First-principles data

r2SCAN gives argon at the Σ7 (321)[-111] symmetric tilt grain boundary in body-centered cubic molybdenum (areal solute density 1/0.93 nm⁻²) (remark: not checked against measurements) a free-surface segregation energy from a substitutional site in bulk Mo (negative if bound) (solute left where the cleavage finds it) of -6.90 eV.